Computed values

Task: estimate the vdW-DF2 result for C2H2 on clean Ir(111) (coverage 0.98 × 10¹⁴ cm⁻², molecular state).
Answer: closest bonding distance of adsorbate C to surface Ir 2.06 Å